First-principles data

OH⁻-induced splitting of SiH2(GeH3)-GeH3 (SiGe model cluster) at its Si–Ge bond under aqueous conditions, extra explicit waters: 3, etchant: 1 M, mechanism: direct (no adduct), path: alternative to the lowest found / ωB97M-V/C-PCM//B3LYP-D4 (remark: this method missed its lab check; ωB97M-V's barriers for Ge and SiGe are far above those from measured etch rates) / effective activation Gibbs energy at 25 °C (maximum rise above the lowest preceding minimum, reactants included): 58.6 kJ mol⁻¹